Q: What does r²SCAN give for the point defect H$_\text{i}$ in Hf (space group P6$_{3}$/mmc) (alternative low-energy site, H coordinated by 6 Hf, 2.23 Å from the nearest ideal Hf position)?
A: The q$_{Bader}$(H) is -0.71 e and the QTAIM atomic basin volume of H is 5.9 Å³.

Q: What does harmonic transition-state theory on r2SCAN+rVV10//rev-vdW-DF2 give for the dissociation of adsorbed C$_{2}$H$_{5}$ into adsorbed CH$_{3}$ and CH$_{2}$ on the Si-terminated C54 TiSi$_{2}$(111) surface (remark: the same calculation in rev-vdW-DF2 missed its lab check on barriers)?
A: The decadic logarithm of the forward rate coefficient in s⁻¹ at 200 °C is -7.5, the decadic logarithm of the forward rate coefficient in s⁻¹ at 300 °C is -3.8, the decadic logarithm of the forward rate coefficient in s⁻¹ at 400 °C is -1.2 and the log10 of the reverse rate coefficient in s⁻¹ per surface site at 300 °C, for unit coverages of the reacting species is -1.8.

Task: estimate the HSE06 on r2SCAN geometries result for an O atom (bonded to 3 Ga; 2.56 Å from the defect) at an O vacancy holding two H (charge +2; as one H on metal and a hydroxyl; the missing O was bonded to 3 Ga; nearest metals Ga at 1.8 Å, Ga at 1.9 Å, Ga at 2.2 Å, Ga at 2.8 Å and Ga at 2.9 Å) in amorphous Ga2O3 (remark: such values missed their lab check; a learned potential made the glass).
Answer: ¹⁷O quadrupolar coupling constant C_Q 4.73 MHz

Task: estimate the LAK on r2SCAN geometries result for an O atom (bonded to 4 In at 2.11 to 2.30 Å) (the higher in coupling of 2 such) in amorphous mixed oxide of indium, gallium and zinc in the atomic proportions 10:1:1 (melt-quench model no. 3, without defects) (remark: such values missed their lab check; a learned potential made the glass).
Answer: ¹⁷O quadrupolar coupling constant C_Q 2.11 MHz

Task: estimate the harmonic transition-state theory on rev-vdW-DF2 result for the formation of SiH$_{3}$SiH$_{2}$* and HCl* from Si$_{2}$H$_{6}$* and Cl* on the Si-terminated (011) facet of IrSi (unit cell with b < a < c) (remark: this method missed its lab check on barriers; an adsorbate has partly split).
Answer: log10 of the reverse rate coefficient in s⁻¹ per surface site at 300 °C, for unit coverages of the reacting species -2.3

Task: estimate the r2SCAN-D4//ωB97X-D3(BJ) result for the gas-phase dissociative electron attachment e⁻ + AlHI → AlH + I⁻ (remark: not checked against measurements).
Answer: thermochemical threshold at 0 K -0.45 eV

Q: What does r2SCAN+rVV10 give for a surface O atom (bonded to H and Si, and to Hf of the adsorbate; level with the adsorbate-free surface's top heavy atom) beside the adsorbed product of the step Hf-O-H* + ZrCl4 → Hf-O-ZrCl3* + HCl (earlier: HfCl4 binds at O-H and loses Cl as HCl, then H2O replaces the grafted group's Cl with OH, releasing HCl (three times)) on α-cristobalite SiO$_{2}$(101) with 4.9 Q³ silanols/nm² (θ = 0.61 nm⁻²) (remark: the product may have lower forms)?
A: The length of the O–H bond is 0.98 angstrom, the length of the O–Si bond is 1.69 angstrom and the O–Hf(ads) bond length is 2.27 angstrom.

Task: estimate the PBEsol on HSE06 geometries result for the point defect Cl$_\text{O}$ in monoclinic ZrO$_{2}$ (charge +2, spin 1/2, on the O site with 3 Zr at a mean 2.09 Å, about C1 symmetry, nucleus: Cl with 2 O at 2.40 to 2.60 Å and 4 Zr at 2.45 to 2.95 Å, part of the defect, 2.4 Å from the atom with the most spin) (remark: this charge is never the stable one).
Answer: ³⁵Cl quadrupole coupling constant -20.2 MHz and local spin population from Voronoi analysis 0.184 electrons